Computed values

RhIr₂Te₆ [#12] by r2SCAN → ρλ along the worst axis 120 ×10⁻¹⁶ Ω m²
Ti₄RhIr₃ [#139] by r2SCAN → ρλ along the worst axis 9.39 ×10⁻¹⁶ Ω m²
Cr3CoIr4 [I4/mmm] by r2SCAN → ρλ along the worst axis 26.8 ×10⁻¹⁶ Ω m²
Mg₂CoSn₂ [#15] by r2SCAN → ρλ along the worst axis 34.0 ×10⁻¹⁶ Ω m²